Calculated properties

Crystal & Space group & Case & Functional & Calculated smallest direct gap [eV] \\
\hline
HfSH$_2$ & R3m & lattice fixed to that of HfSeH$_2$ & r2SCAN & 0.974 \\
SrInClBr$_2$ & P2$_1$/m & (001) plane strained biaxially by +2.4%, remaining dimensions unchanged & HSE12s & 3.782 \\